Simulation summary

[r2SCAN with a full core hole] amorphous In-Ga oxide (In:Ga = 1:5), O atom (neighbours Ga at 1.88 Å (which has 5 O), Ga at 1.91 Å (5 O), Ga at 1.95 Å (5 O)), defect-free, quenched sample 2, 1 eV broadening, energy scale calibrated to ZnO's measured peak (remark: not checked against measurements; a learned potential made the glass): peak cross-section of the O K-edge absorption (1st of 4 peaks) = 1.62 Mb, peak cross-section of the O K-edge absorption (2nd of 4 peaks) = 0.64 Mb, peak cross-section of the O K-edge absorption (3rd of 4 peaks) = 0.81 Mb, peak cross-section of the O K-edge absorption (4th of 4 peaks) = 0.51 Mb
[r2SCAN with a full core hole] amorphous phase of In-Ga-Zn-O with 1:4:1 cation stoichiometry, O atom (neighbours Ga at 1.87 Å (which has 4 O), Ga at 1.92 Å (4 O), Ga at 2.12 Å (5 O); 3.95 Å from the defect) at an O vacancy (charge +2; the missing O was bonded to 1 In and 2 Ga; nearest metals Ga at 2.4 Å, In at 2.5 Å, Ga at 2.9 Å, Ga at 2.9 Å and Ga at 3.3 Å), 1 eV smearing, energy calibration from the experimental ZnO peak position (remark: not checked against measurements; a learned potential made the glass): peak cross-section of the O K-edge absorption (1st of 3 peaks) = 1.00 Mb, peak cross-section of the O K-edge absorption (2nd of 3 peaks) = 0.77 Mb, peak cross-section of the O K-edge absorption (3rd of 3 peaks) = 0.75 Mb
[r2SCAN with half a core hole] amorphous phase of In-Ga-Zn-O with 2:1:2 cation stoichiometry, O atom (neighbours Ga at 1.88 Å (which has 4 O), In at 2.06 Å (5 O), In at 2.30 Å (6 O); 2.24 Å from the defect) at an O vacancy (charge +2; the missing O was bonded to 2 In and 1 Ga; nearest metals Ga at 2.0 Å, In at 2.2 Å, In at 2.5 Å, Ga at 3.3 Å and Zn at 3.6 Å), 1 eV smearing, energy calibration from the experimental ZnO peak position (remark: not checked against measurements; a learned potential made the glass; includes a lasting rearrangement of the glass): peak cross-section of the O K-edge absorption (1st of 6 peaks) = 0.81 Mb, peak cross-section of the O K-edge absorption (2nd of 6 peaks) = 0.85 Mb, peak cross-section of the O K-edge absorption (3rd of 6 peaks) = 0.85 Mb, peak cross-section of the O K-edge absorption (4th of 6 peaks) = 0.66 Mb, peak cross-section of the O K-edge absorption (5th of 6 peaks) = 0.65 Mb, peak cross-section of the O K-edge absorption (6th of 6 peaks) = 0.42 Mb
[r2SCAN with a full core hole] a-Ga-Zn-O (cation ratio Ga:Zn = 2:1), O atom (neighbours Ga at 1.82 Å (which has 4 O), Zn at 1.88 Å (4 O), Zn at 1.97 Å (4 O)), pristine, quenched model 1, 1 eV broadening, energies calibrated against the measured ZnO peak (remark: not checked against measurements; a learned potential made the glass): peak cross-section of the O K-edge absorption (1st of 3 peaks) = 1.01 Mb, peak cross-section of the O K-edge absorption (2nd of 3 peaks) = 0.77 Mb, peak cross-section of the O K-edge absorption (3rd of 3 peaks) = 0.51 Mb
[LAK with a full core hole on r2SCAN geometries] a-In-Zn-O (cation ratio In:Zn = 2:1), O atom (neighbours In at 2.05 Å (which has 4 O), In at 2.16 Å (6 O), In at 2.38 Å (6 O), In at 2.41 Å (6 O); 1.82 Å from the defect) at an O vacancy (charge +2; the missing O was bonded to 3 In; nearest metals In at 2.2 Å, In at 2.4 Å, In at 2.6 Å, In at 3.2 Å and Zn at 3.3 Å), 1 eV smearing, energy calibration from the experimental ZnO peak position (remark: not checked against measurements; a learned potential made the glass): peak cross-section of the O K-edge absorption (1st of 2 peaks) = 1.09 Mb, peak cross-section of the O K-edge absorption (2nd of 2 peaks) = 0.58 Mb
[r2SCAN with half a core hole] low-density amorphous structure of InGaZnO₄ at 4.75 grams per cubic centimetre, O atom (neighbours Ga at 1.85 Å (which has 4 O), Zn at 1.94 Å (4 O), Zn at 2.00 Å (4 O)), no defects, quench no. 5, restructured to lower energy, spectral broadening 1 eV, energy calibration based on the experimental peak position of ZnO (remark: not checked against measurements; a learned potential made the glass): peak cross-section of the O K-edge absorption (1st of 5 peaks) = 0.99 Mb, peak cross-section of the O K-edge absorption (2nd of 5 peaks) = 0.92 Mb, peak cross-section of the O K-edge absorption (3rd of 5 peaks) = 0.93 Mb, peak cross-section of the O K-edge absorption (4th of 5 peaks) = 0.64 Mb, peak cross-section of the O K-edge absorption (5th of 5 peaks) = 0.51 Mb
[LAK with a full core hole on r2SCAN geometries] amorphous In-Ga-Zn oxide (In:Ga:Zn = 2:2:1), O atom (neighbours Zn at 1.93 Å (which has 5 O), In at 2.13 Å (5 O), In at 2.23 Å (6 O), In at 2.61 Å (6 O)), defect-free, quenched sample 8, 1 eV broadening, energy scale calibrated to ZnO's measured peak (remark: not checked against measurements; a learned potential made the glass): peak cross-section of the O K-edge absorption (1st of 5 peaks) = 0.82 Mb, peak cross-section of the O K-edge absorption (2nd of 5 peaks) = 0.77 Mb, peak cross-section of the O K-edge absorption (3rd of 5 peaks) = 0.71 Mb, peak cross-section of the O K-edge absorption (4th of 5 peaks) = 0.51 Mb, peak cross-section of the O K-edge absorption (5th of 5 peaks) = 0.40 Mb
[r2SCAN with a full core hole] a-In-Ga-O (cation ratio In:Ga = 1:2), O atom (neighbours Ga at 1.80 Å (which has 4 O), Ga at 1.86 Å (4 O), In at 2.22 Å (5 O)), pristine, quenched model 8, 1 eV broadening, energies calibrated against the measured ZnO peak (remark: not checked against measurements; a learned potential made the glass): peak cross-section of the O K-edge absorption (1st of 2 peaks) = 0.90 Mb, peak cross-section of the O K-edge absorption (2nd of 2 peaks) = 1.02 Mb